According to GGA-PBE, ordered Hf0.5Ti0.5Ge in Amm2, No. 38 has a formation energy of -0.5 eV/atom. According to PET-OMAD-S (machine-learned potential), Si4TaTi in F222, No. 22 has a volume of 14 Å³/atom. At the GGA-PBEsol level, HfN4TiZr2 in Pmm2, No. 25 (m/n superlattice, m = 2, n = 2) shows a density of 8.696 g/cm³, a mean distance to the nearest neighbour of 2.206 Å, a lattice constant a of 3.100 Å, a lattice constant b of 5.345 Å, a lattice constant c of 10.71 Å and a mean distance from Hf to its 6 nearest neighbours of 2.226 Å. According to PBE+rVV10L, a sheet of InGaSSe (two layers, parallel, Se over a hollow) (remark: doubtful) has an ionization potential of 6.2 eV.